First-principles data

With DFT (r2SCAN), we obtain for a Zn atom (bonded to 4 O; 3.43 Å from the defect) at interstitial H (charge -1; as a hydroxyl; nearest metals Ga at 2.3 Å, Ga at 2.5 Å, Zn at 2.8 Å, In at 2.9 Å and In at 3.0 Å) in InGaZnO4 (amorphous) (remark: such values missed their lab check; a learned potential made the glass; it may ionize in a larger cell; metals trap two of the electrons, and in HSE06 such forms are almost never as stable as charge +1; includes a lasting rearrangement of the glass) a ⁶⁷Zn quadrupole coupling constant (C_Q) of 23.6 MHz and a ηQ of 0.49.